| formula | system | method | remark | bond length d(O-O) [Å] | maximum harmonic wavenumber ν̃_max of the defect atoms, host held fixed [cm⁻¹] | mean atoms-in-molecules (AIM) charge of that oxygen [e] |
|---|---|---|---|---|---|---|
| molecular O2 at an interstitial site in a-InGaZnO4 with a reduced density of 5.24 g/cm³ | charge -1, as a superoxide ion, with O bonded to Zn at 2.10 Å, In at 2.45 Å, and O bonded to In at 2.34 Å | r2SCAN meta-GGA | a learned potential made the glass | 1.323 | 1170 | -0.38 |